Within PBE+rVV10L, Cr1 Fe1 Tl1 Zn1 [P4mm, No. 99] (remark: not the ground state) is found to have a magnetization M of 1.34 μ_B/atom.
Sb2 Se1 Te1 [R-3m, No. 166] was studied in PBE, where its average DOS within approximately ±0.2 eV of the Fermi level equals 0.538 states/eV per atom.